Computed values

- VTaH (010) surface [Cm, No. 8], 4.8 Å thick film: DFT-PBE (remark: doubtful: it includes the strain energy of another functional's geometry) surface energy 2.7 J/m2
- ordered W<sub>0.75</sub>Mo<sub>0.25</sub>Te<sub>2</sub> [Pmm2, No. 25], neutral W vacancy defect (site 2 of 3), simulation box of 24 atoms: vdW-DF-C09 calculated gap between filled and empty levels 0.000 eV
- PtCoO2 [R-3m]: DFT (LDA) density of states within about 0.2 eV of the Fermi level 0.215 states/eV per atom, mean Fermi velocity 5.225 10⁵ m/s
- BaGe<sub>5</sub> [Imma, No. 74], substitutional As on the Ge site (site 1 of 3), As doping level: 3.33%: DFT-PBEsol lattice constant a 4.885 Å, lattice constant b 8.259 Å, lattice constant c 13.56 Å, mean distance from the doped site to its 4 nearest neighbours 2.659 Å, change in volume per atom 0.315 %
- MoSiC<sub>2</sub> (11-20) surface [P6<sub>3</sub>mc, No. 186], 7.7 Å thick film: DFT-PBEsol work function 4.7 eV
- In3Al2As4Sb [Cm]: DFT-PBE electron effective mass 0.03 m_e
- ordered Ge<sub>0.25</sub>Si<sub>0.75</sub> [R3m, No. 160], neutral Si vacancy defect (next to 1 Ge and 3 Si), in the germanium-rich limit, using a cell of 28 atoms: SevenNet-0 (machine-learned potential) formation energy 2.1 eV
- zincblende Si<sub>0.5</sub>Ge<sub>0.5</sub>: GFN1-xTB (tight binding) highest zone-centre vibration of the computed cell 331.8 cm⁻¹, energy of mixing from Ge and Si in the Fd-3m structure -50.40 meV/atom